Q: What does DFT (r2SCAN) give for La₃TaO₇ (lanthanum tantalum oxide) (space group Cmmm, No. 65)?
A: The spin-orbit-corrected cohesive energy E_coh is 7.16 eV/atom.

Task: estimate the r²SCAN+rVV10 result for PtCr₂O₈ (platinum chromium oxide) (space group C2/m, No. 12).
Answer: spin-orbit-corrected cohesive energy E_coh 4.66 eV/atom

Task: estimate the DFT (r2SCAN) result for WO3 (space group Im-3).
Answer: spin-orbit-corrected cohesive energy E_coh 6.29 eV/atom
Experiment gives WO3 (P21/c) a cohesive energy of 2439.8 kJ/mol (standard enthalpy of atomisation at 298 K).